Simulation summary

With r2SCAN+D4, we obtain for La3Ge2C12 (P-3m1) (no spin) a mean atomic volume of 14.6 Å3/atom.
With DFT (PBEsol), we obtain for GeNb$_{2}$O$_{6}$ (C2/c) a bulk modulus K of 116 GPa.
With r2SCAN meta-GGA, we obtain for GeSi3O8 (P-4) a mean atomic volume of 18.9 Å3/atom.
Calculations on AgCu$_{2}$VTe$_{4}$ (P$\bar{4}$2m) with r2SCAN+rVV10 yield a mean atomic volume of 26.9 Å3/atom.
With r2SCAN meta-GGA, we obtain for FeRuP (P-62m) a site magnetic moment (max.) of 1.73 Bohr magnetons, a magnetisation μ$_{0M}$ of 0.00 T, a magnitude of the spin polarisation of the Fermi-level density of states of 0.00 % and an energy of the lowest non-ferromagnetic order relative to the ferromagnetic state of -67 meV per magnetic atom.
Calculations on Ti4Si2C3 (P-3m1) with r2SCAN meta-GGA yield a density ρ of 4.36 g/cm3, an E$_{coh}$ per atom of 6.39 eV/atom and a density of states at the Fermi level of 0.274 per eV per atom.
Calculations on Ni$_{3}$Ir$_{13}$ (Amm2) with r2SCAN meta-GGA yield a total magnetic moment per atom of 0.00 μ_B/atom.
With r2SCAN meta-GGA, we obtain for Co3BeSi2P2 (R-3m) a shear modulus μ of 76 GPa and an elastic modulus (E) of 200 GPa.
Calculations on ZrCl$_{4}$ (P2$_{1}$/c) with HSE06 hybrid DFT yield a calculated E$_{g}$ (direct) of 4.58 eV.
With r2SCAN meta-GGA, we obtain for LaNd3Ga4O12 (Pm) a density ρ of 7.44 g/cm3 and an energy above the convex hull of competing phases of 2 meV atom⁻¹.
Calculations on Bi$_{3}$Ge$_{3}$O$_{11}$ (Pn$\bar{3}$) with r2SCAN meta-GGA (remark: with spin-orbit coupling) yield an energy above the convex hull of competing phases of 52 meV atom⁻¹.
Calculations on Mg$_{4}$Zn$_{2}$As$_{2}$Te$_{3}$ (P6$_{3}$/mmc) with G0W0@r2SCAN (with r2SCAN's spin-orbit coupling added) yield a smallest direct bandgap in single-shot GW (G₀W₀) with spin–orbit effects of 1.72 eV and a calculated difference between the direct and fundamental band gaps (G0W0+SOC) of 0.26 eV.
Calculations on Sr3Zn2As2Se2 (R-3m) with r2SCAN+rVV10 yield a density ρ of 5.05 g/cm3, an energy above the convex hull of competing phases of 12 meV atom⁻¹ and an E$_{coh}$ per atom of 3.80 eV/atom.
With r2SCAN meta-GGA, we obtain for CaPtAl (Pnma) a total magnetic moment per atom of 0.00 μ_B/atom.
Calculations on Cu2NiFeS4 (P-42m) with r2SCAN meta-GGA yield a density ρ of 4.40 g/cm3, an energy above the convex hull of competing phases of 20 meV atom⁻¹ and an E$_{coh}$ per atom of 4.06 eV/atom.
With HSE06 hybrid DFT, we obtain for Nd8BiO4(AsO4)7 (P1) a formation enthalpy of -2.35 eV/atom.